DFT results

crystal, case, method, remark, quadrupole coupling C_Q of ⁶⁷Zn [MHz], field-gradient asymmetry η
"amorphous mixed oxide of indium, gallium and zinc in the atomic proportions 2:3:1", "Zn atom (bonded to 5 O at 1.88 to 2.50 Å), defect-free, quenched sample 4", DFT-r2SCAN, such values missed their lab check; a learned potential made the glass, -23.2, 0.37